formula & system & functional & remark & result \\
\hline
clean Si(001)-2×1, with its top layer of Sb & reaction N (adatom) + Sb (top layer) → N (top layer) + Sb (adatom) (an adatom's exchange into the top layer), 2.36 nm² cell & transition-state theory on r2SCAN+rVV10 & not checked against measurements & log10 of the rate constant of crossing the barrier in s⁻¹ (from an intermediate, 400 °C) 8.2; log10 of the rate constant of crossing the barrier in s⁻¹ (from an intermediate, 600 °C) 9.3; log10 of the rate constant of crossing the barrier in s⁻¹ (from an intermediate, 800 °C) 9.9; log10 of the rate constant of crossing the barrier in s⁻¹ (from an intermediate, 1000 °C) 10.3 \\
F-covered amorphous SiO$_{2}$ (4.1 F atoms/nm²) & etch step (*O)2SiF2 + Cl(g) → (*O)SiClF2 + *O• (Cl• breaking the Si-O back bond, from the Si side; once the site has reacted with 1 HF), one Si at the site coordinated before the step to F at 1.56 and 1.57 Å and O at 1.60 and 1.60 Å, 1.45 nm² simulation cell & transition-state theory on r2SCAN+rVV10 & this method missed its lab check on barriers; one patch of a glass that a learned potential made; one site of one small amorphous model; semilocal DFT tends to lower or remove radicals' barriers; the surface is metastable, as it has a lower form & log10 of the rate constant of crossing the barrier in s⁻¹ (from the adsorbed state, 25 °C) -8.3; log10 of the rate constant of crossing the barrier in s⁻¹ (from the adsorbed state, 250 °C) 0.4; log10 of the rate constant of crossing the barrier in s⁻¹ (from the adsorbed state, 600 °C) 5.0 \\